Simulation summary

Q: What does r2SCAN+rVV10 give for monoclinic Mn$_{2}$TaTe$_{6}$ in C2/m?
A: The elastic constant C$_{46}$ is 8.9 GPa.

Q: What does DFT (r2SCAN) give for V2Fe5 in I4/mmm?
A: The elastic constant C$_{11}$ is 241 GPa, the elastic constant C$_{12}$ is 90.4 GPa, the elastic constant C$_{13}$ is 120 GPa, the elastic constant C$_{33}$ is 274 GPa, the elastic constant C$_{44}$ is 86.4 GPa and the elastic constant C$_{66}$ is 101 GPa.

Q: What does DFT (r2SCAN) give for LaNi2Al in P63/mmc?
A: The elastic constant C$_{11}$ is 163 GPa, the elastic constant C$_{12}$ is 66.0 GPa, the elastic constant C$_{13}$ is 53.8 GPa, the elastic constant C$_{33}$ is 121 GPa and the elastic constant C$_{44}$ is 22.7 GPa.

Q: What does DFT (r2SCAN) give for monoclinic Sr$_{4}$Ir$_{2}$In$_{3}$ in C2/m?
A: The elastic constant C$_{11}$ is 51.0 GPa, the elastic constant C$_{12}$ is 38.0 GPa, the elastic constant C$_{13}$ is 19.7 GPa, the elastic constant C$_{22}$ is 85.3 GPa, the elastic constant C$_{23}$ is 29.3 GPa and the elastic constant C$_{33}$ is 60.1 GPa.

Task: estimate the DFT (r2SCAN) result for tetragonal Ca$_{5}$Mg$_{4}$Rh$_{4}$ in I4/m.
Answer: elastic constant C$_{11}$ 80.1 GPa, elastic constant C$_{12}$ 41.2 GPa, elastic constant C$_{13}$ 42.4 GPa, elastic constant C$_{33}$ 76.5 GPa, elastic constant C$_{44}$ 30.2 GPa and elastic constant C$_{66}$ 31.5 GPa

Task: estimate the r2SCAN+rVV10 result for La6InBi2Te3 in C2/m.
Answer: elastic constant C$_{11}$ 123 GPa, elastic constant C$_{12}$ 16.8 GPa, elastic constant C$_{13}$ 18.7 GPa, elastic constant C$_{22}$ 85.7 GPa, elastic constant C$_{23}$ 58.4 GPa and elastic constant C$_{33}$ 86.7 GPa

Q: What does DFT (r2SCAN) give for cubic PdAsS in P2$_{1}$3?
A: The elastic constant C$_{11}$ is 177 GPa, the elastic constant C$_{12}$ is 76.2 GPa and the elastic constant C$_{44}$ is 35.9 GPa.

Q: What does r2SCAN+rVV10 give for Ba2GaSnP (barium gallium tin phosphide) in P2_1/m, no. 11?
A: The elastic constant C$_{11}$ is 50.6 GPa, the elastic constant C$_{12}$ is 15.9 GPa, the elastic constant C$_{13}$ is 22.1 GPa, the elastic constant C$_{22}$ is 81.4 GPa, the elastic constant C$_{23}$ is 20.0 GPa and the elastic constant C$_{33}$ is 52.8 GPa.

Task: estimate the r2SCAN+rVV10 result for Ga(NO2)(NO3)4 in C2.
Answer: elastic constant C$_{11}$ 38.4 GPa, elastic constant C$_{12}$ 10.6 GPa, elastic constant C$_{13}$ 14.4 GPa, elastic constant C$_{22}$ 28.8 GPa, elastic constant C$_{23}$ 15.6 GPa and elastic constant C$_{33}$ 35.1 GPa

Task: estimate the r2SCAN+U result for LiVO(PO4) in P-1.
Answer: elastic constant C$_{44}$ 60.3 GPa, elastic constant C$_{55}$ 67.0 GPa, elastic constant C$_{66}$ 68.4 GPa, elastic constant C$_{14}$ -7.6 GPa, elastic constant C$_{15}$ 18.5 GPa and elastic constant C$_{16}$ -20.7 GPa

Q: What does r2SCAN+rVV10 give for rhombohedral MnSeS in R3m?
A: The elastic constant C$_{11}$ is 121 GPa, the elastic constant C$_{12}$ is 24.9 GPa, the elastic constant C$_{13}$ is 12.6 GPa, the elastic constant C$_{33}$ is 36.9 GPa, the elastic constant C$_{44}$ is 7.1 GPa and the elastic constant C$_{14}$ is -0.9 GPa.

Q: What does r2SCAN+rVV10 give for orthorhombic Ca$_{3}$GeTe$_{4}$ in Pmn2$_{1}$?
A: The elastic constant C$_{11}$ is 101 GPa, the elastic constant C$_{12}$ is 10.8 GPa, the elastic constant C$_{13}$ is 10.8 GPa, the elastic constant C$_{22}$ is 90.3 GPa, the elastic constant C$_{23}$ is 10.9 GPa and the elastic constant C$_{33}$ is 90.8 GPa.